[DFT-LDA] triclinic C15H10Te2 in P-1, No. 2 (remark: doubtful: it includes the strain energy of another functional's geometry): formation energy per atom = 0.15 eV per atom
[DFT (r2SCAN)] trigonal AgScSe2 in P3m1, No. 156: formation energy per atom = -1.27 eV per atom